Crystal; Space group; System; Theory; Result; experiment
Sn2HfGeN4; Cm; -; GGA-PBE; "lattice parameter a 9.539 angstrom; b lattice parameter 5.902 angstrom; c lattice constant 5.344 angstrom"; -
GaAl2N3; Cm; Pb substituting for Al (site 4 of 4), 1 in 12; GGA-PBEsol; "lattice parameter a 11.63 angstrom; b lattice parameter 3.173 angstrom; c lattice constant 7.525 angstrom; average nearest-neighbor distance at the 4-coordinate dopant site 2.242 angstrom; relative change in volume per atom 3.757 %"; -
orthorhombic Ti2SiGe; Pmmm, #47; neutral point defect V_Ge, simulation box of 32 atoms; GGA-PBE; "mean outward relaxation of the nearest neighbours around the defect -0.042 angstrom; max. displacement of host atoms 0.093 angstrom"; -
hexagonal NbSSe; P63mc, #186; two-dimensional structure, layer number N = 1; rev-vdW-DF2; ΔEf -0.95 eV per atom; -
Cu2SnBi; P-6m2; -; GGA-PBEsol; ΔEf 0.02 eV per atom; -
rhombohedral lithium bismuthate (LiBiO3); R-3, #148; -; vdW-DF-cx; volume 12.8 Å³ per atom; -
hexagonal diamond elemental silicon; -; (10-10) surface, film thickness: 9.9 Å, termination: H; HSE06@PBE; conduction band minimum below the vacuum level 3.50 eV; -
RuIr; C2/m; -; PET-MAD-S 1.6 (machine-learned potential); volume 13.9 Å³ per atom; -
germanium oxide (GeO2); -; thin (001)-oriented layer, ~11 Å thick, outermost O replaced by Se; GGA-PBEsol; E_vac − E_VBM 6.01 eV; -
cubic Ba2TiSnO6; Fm-3m, #225; neutral point defect Sn_Ti, 40-atom supercell, elemental reference states; LDA; formation energy E_f 4.96 eV; -
2H-SiC; P63mc; (10-10) surface, 8.0 Å film, hydrogen-capped; PBE+D3; conduction band minimum below the vacuum level 2.03 eV; -
delafossite PdCoO2; R-3m; (11-20) surface, 8.6 Å film; RPBE; mean density of states in a window of roughly ±0.2 eV centred on EF 0.542 states/eV per atom; -
orthorhombic tantalum(V) oxide (Ta2O5); Cmmm, #65; -; SevenNet-0+D3(BJ) (machine-learned potential); ΔEf -2.87 eV per atom; Ta2O5 (β, orthorhombic): formation enthalpy -2045.3 kJ/mol
tetragonal LaRu2Si2; I4/mmm, #139; (100) surface, d_slab = 8.4 Å; GGA-PBE; work function 4.25 eV; -
monoclinic zinc metagermanate (ZnGeO3); C2/m, #12; -; HSE06@PBE; calculated electronic band gap 3.37 eV; -
orthorhombic PdSn4; Ccce, #68; (001) surface, d_slab = 6.4 Å; GGA-PBEsol; work function 4.17 eV; -